crystal, symmetry, functional, result
tetragonal CuGa3P2Se2, P-4m2, r2SCAN meta-GGA, centroid of the occupied P 3p PDOS (E_VBM = 0) -3.98 eV; 4p orbital population per Se atom (occupied states) 4.6; centroid of the occupied Se 4p PDOS (E_VBM = 0) -3.86 eV
Bi2CdNpO8, Cmmm, r2SCAN meta-GGA, "plasma energy ħω_p 1.26 eV; RMS Fermi velocity 2.58 ×10⁵ m/s; ρ0λ product 93.8 ×10⁻¹⁶ Ω m²; ωp,min 0.75 eV; largest principal plasma frequency 1.85 eV; resistivity–mean free path product along the best axis 49.7 ×10⁻¹⁶ Ω m²"
monoclinic YRhGe3, P2/m, r2SCAN meta-GGA, D(EF) 0.43 per eV per atom
tetragonal SrCaS2, P4/mmm, r2SCAN+rVV10, 3p orbital population per S atom (occupied states) 5.5; centroid of the occupied S 3p PDOS (E_VBM = 0) -1.26 eV